First-principles data

Formula, Space group, Case, Theory, Remark, Result
cubic Cu, Fm-3m, "Ru-F complex formed by replacing two Cu atoms with one Ru and one F, 108-site supercell, 2.90 Å apart, on lattice sites 2.53 Å apart, sharing no host neighbours", RPBE on rescaled r²SCAN geometries, the same calculation in r2SCAN missed its lab check on indium's pairs in Cu and Ag, binding energy (positive for attraction) -0.193 eV
"one Nb atom on ideal, vacancy-free freestanding monolayer graphene", -, -, r²SCAN+rVV10, this method missed its lab check, "binding energy at the most stable site, relative to the free atom (positive = bound) 1.24 eV; saddle-point energy for passing through, measured from the free-atom limit 5.57 eV; energy at the most stable site relative to bulk Nb 5.52 eV; transition-state energy for passing through the sheet, relative to bulk Nb 12.34 eV"
"one Ni atom adsorbed on a freestanding 1H-MoS2 monolayer bearing one upper-surface V_S, at 6% biaxial tension", -, -, r²SCAN+rVV10, this method missed its lab check, "binding energy at the most stable site, relative to the free atom (positive = bound) 4.32 eV; saddle-point energy for passing through, measured from the free-atom limit -3.62 eV; energy at the most stable site relative to bulk Ni 0.53 eV; transition-state energy for passing through the sheet, relative to bulk Ni 1.23 eV; energy at the most stable site relative to an adatom on the pristine sheet -0.75 eV; transition-state energy of through-layer migration, adatom on the pristine layer as reference -0.05 eV"
single Pd atom on suspended graphene with a hexavacancy (one C6 ring missing) whose 6 rim atoms are each saturated with one F, -, -, RPBE on r²SCAN+rVV10 geometries, the same calculation in r2SCAN+rVV10 missed its lab check, "binding energy at the most stable site, relative to the free atom (positive = bound) 0.86 eV; saddle-point energy for passing through, measured from the free-atom limit 1.00 eV; energy at the most stable site relative to an adatom on the pristine sheet -0.20 eV; transition-state energy of through-layer migration, adatom on the pristine layer as reference 1.65 eV"
cubic Al, Fm-3m, "interstitial nitrogen paired with off-centre substitutional sulfur on the aluminum site, 108-site supercell", PBEsol on rescaled r²SCAN geometries, "not checked against measurements; takes r2SCAN's k-mesh correction, which is too large for this functional; may include binding to the vacancy beside S", E_bind for the most energetically favourable geometry found (positive if bound) 0.371 eV
"one Al adatom on free-standing monolayer 1H-MoS2 with two S vacancies, one per face at the closest possible separation, under 2% biaxial tensile strain", -, -, r²SCAN+rVV10, this method missed its lab check, "binding energy at the most stable site, relative to the free atom (positive = bound) 2.96 eV; saddle-point energy for passing through, measured from the free-atom limit -1.12 eV; energy at the most stable site relative to bulk Al 0.77 eV; transition-state energy for passing through the sheet, relative to bulk Al 2.61 eV; energy at the most stable site relative to an adatom on the pristine sheet -1.07 eV; transition-state energy of through-layer migration, adatom on the pristine layer as reference 0.77 eV"
single In atom on unsupported 1H-phase TaS2 monolayer with one Ta atom removed, -, -, r²SCAN+rVV10 on rev-vdW-DF2 geometries, "this method missed its lab check; noisy, as this method makes the sheet falsely magnetic", "binding energy at the most stable site, relative to the free atom (positive = bound) 5.15 eV; energy at the most stable site relative to an adatom on the pristine sheet -2.11 eV"
single Ru atom on freestanding 1H-WS2 monolayer with two adjacent S column vacancies (four S atoms missing), -, -, HSE06+rVV10 on r²SCAN+rVV10 geometries, the same calculation in r2SCAN+rVV10 missed its lab check, "binding energy at the most stable site, relative to the free atom (positive = bound) 4.81 eV; saddle-point energy for passing through, measured from the free-atom limit -2.76 eV; energy at the most stable site relative to an adatom on the pristine sheet -2.58 eV; transition-state energy of through-layer migration, adatom on the pristine layer as reference -0.54 eV"
Mo, Im-3m, "Al-N pair (Al on Mo's site and interstitial N), 108-site supercell", RPBE on rescaled r²SCAN geometries, "not checked against measurements; the interaction reaches far, so further shells and periodic images may matter", E_bind for the most energetically favourable geometry found (positive if bound) 0.589 eV
one Mg atom on a substrate-free 1H-TaS2 single layer with an isolated S vacancy in the upper atomic plane of S, -, -, rev-vdW-DF2, the same calculation in r2SCAN+rVV10 missed its lab check, "binding energy at the most stable site, relative to the free atom (positive = bound) 1.94 eV; saddle-point energy for passing through, measured from the free-atom limit 0.81 eV; energy at the most stable site relative to bulk Mg -0.58 eV; transition-state energy for passing through the sheet, relative to bulk Mg 2.18 eV; energy at the most stable site relative to an adatom on the pristine sheet 0.56 eV; transition-state energy of through-layer migration, adatom on the pristine layer as reference 3.31 eV"
"Li single atom on pristine InSe monolayer, free-standing", -, -, rev-vdW-DF2 on r²SCAN+rVV10 geometries, the same calculation in r2SCAN+rVV10 missed its lab check; may not be converged, "binding energy at the most stable site, relative to the free atom (positive = bound) 1.79 eV; saddle-point energy for passing through, measured from the free-atom limit -0.68 eV"
tetragonal CuAl2, I4/mcm, "C-H interstitial pair, θ phase structure, 96-site supercell, 4.55 Å apart, sharing no host neighbours, C beside 4 Al, H beside 2 Al", r²SCAN, not checked against measurements, binding energy (positive for attraction) 0.024 eV
Ca adatom on suspended graphene with a double vacancy in which 4 of the edge carbons are substituted by O, -, -, RPBE on r²SCAN+rVV10 geometries, the same calculation in r2SCAN+rVV10 missed its lab check, "binding energy at the most stable site, relative to the free atom (positive = bound) 2.01 eV; saddle-point energy for passing through, measured from the free-atom limit -0.14 eV; energy at the most stable site relative to an adatom on the pristine sheet -1.65 eV; transition-state energy of through-layer migration, adatom on the pristine layer as reference 0.22 eV"
one Na atom on a substrate-free 1H-MoS2 single layer with an isolated S vacancy in the upper atomic plane of S, -, -, r²SCAN+rVV10, this method missed its lab check, "binding energy at the most stable site, relative to the free atom (positive = bound) 2.54 eV; saddle-point energy for passing through, measured from the free-atom limit 5.16 eV; energy at the most stable site relative to bulk Na -1.41 eV; transition-state energy for passing through the sheet, relative to bulk Na 6.29 eV; energy at the most stable site relative to an adatom on the pristine sheet -1.05 eV; transition-state energy of through-layer migration, adatom on the pristine layer as reference 6.65 eV"
Cu (single atom) / free-standing 1L h-BN with divacancy, -, -, rev-vdW-DF2 on r²SCAN+rVV10 geometries, the same calculation in r2SCAN+rVV10 missed its lab check, "binding energy at the most stable site, relative to the free atom (positive = bound) 6.14 eV; energy at the most stable site relative to an adatom on the pristine sheet -5.80 eV"
one Zr atom on a substrate-free 1H-MoS2 single layer with an isolated S vacancy in the upper atomic plane of S, -, -, RPBE on r²SCAN+rVV10 geometries, the same calculation in r2SCAN+rVV10 missed its lab check, "binding energy at the most stable site, relative to the free atom (positive = bound) 5.99 eV; saddle-point energy for passing through, measured from the free-atom limit -0.97 eV; energy at the most stable site relative to an adatom on the pristine sheet -3.47 eV; transition-state energy of through-layer migration, adatom on the pristine layer as reference 1.55 eV"
one Cr adatom on unsupported graphene with a four-atom hole (a C and its three first neighbours) whose 6 dangling bonds are each passivated by one H, -, -, HSE06+rVV10 on r²SCAN+rVV10 geometries, the same calculation in r2SCAN+rVV10 missed its lab check, "binding energy at the most stable site, relative to the free atom (positive = bound) 1.25 eV; energy at the most stable site relative to an adatom on the pristine sheet -1.00 eV"
single Pd atom on unsupported 1H-phase MoSe2 monolayer with one Mo atom removed, -, -, RPBE on r²SCAN+rVV10 geometries, the same calculation in r2SCAN+rVV10 missed its lab check, "binding energy at the most stable site, relative to the free atom (positive = bound) 4.89 eV; saddle-point energy for passing through, measured from the free-atom limit -4.83 eV; energy at the most stable site relative to an adatom on the pristine sheet -3.51 eV; transition-state energy of through-layer migration, adatom on the pristine layer as reference -3.44 eV"
"single Bi atom on Se-deficient freestanding monolayer GaSe, one Se atom removed from the top surface", -, -, rev-vdW-DF2 on r²SCAN+rVV10 geometries, the same calculation in r2SCAN+rVV10 missed its lab check; may not be converged, "binding energy at the most stable site, relative to the free atom (positive = bound) 2.70 eV; saddle-point energy for passing through, measured from the free-atom limit 0.24 eV; energy at the most stable site relative to an adatom on the pristine sheet -2.42 eV; transition-state energy of through-layer migration, adatom on the pristine layer as reference 0.52 eV"
"single Mo atom on S-deficient freestanding monolayer 1H-WS2, two neighbouring S atoms removed from the top surface", -, -, r²SCAN+rVV10, this method missed its lab check, "binding energy at the most stable site, relative to the free atom (positive = bound) 3.95 eV; saddle-point energy for passing through, measured from the free-atom limit 0.33 eV; energy at the most stable site relative to bulk Mo 2.04 eV; transition-state energy for passing through the sheet, relative to bulk Mo 6.32 eV; energy at the most stable site relative to an adatom on the pristine sheet -3.14 eV; transition-state energy of through-layer migration, adatom on the pristine layer as reference 1.14 eV"
"single Mn atom on free-standing graphene with a single C vacancy (biaxial tension, 2%)", -, -, RPBE on r²SCAN+rVV10 geometries, the same calculation in r2SCAN+rVV10 missed its lab check, "binding energy at the most stable site, relative to the free atom (positive = bound) 6.09 eV; saddle-point energy for passing through, measured from the free-atom limit -3.82 eV"
"single Cr atom on S-deficient freestanding monolayer 1H-WS2, two neighbouring S atoms removed from the top surface", -, -, HSE06+rVV10 on r²SCAN+rVV10 geometries, the same calculation in r2SCAN+rVV10 missed its lab check, "binding energy at the most stable site, relative to the free atom (positive = bound) 2.71 eV; saddle-point energy for passing through, measured from the free-atom limit 1.80 eV; energy at the most stable site relative to an adatom on the pristine sheet -1.88 eV; transition-state energy of through-layer migration, adatom on the pristine layer as reference 2.63 eV"
one Na atom on a substrate-free 1H-TaS2 single layer with an isolated S vacancy in the upper atomic plane of S, -, -, RPBE on rev-vdW-DF2 geometries, the same calculation in r2SCAN+rVV10 missed its lab check; a site away from the opening is lower, "binding energy at the most stable site, relative to the free atom (positive = bound) 2.30 eV; energy at the most stable site relative to an adatom on the pristine sheet 0.40 eV"
one Ru atom on free-standing pristine monolayer 1T-HfSe2, -, -, rev-vdW-DF2 on r²SCAN+rVV10 geometries, the same calculation in r2SCAN+rVV10 missed its lab check; may not be converged, "binding energy at the most stable site, relative to the free atom (positive = bound) 4.87 eV; saddle-point energy for passing through, measured from the free-atom limit -3.56 eV"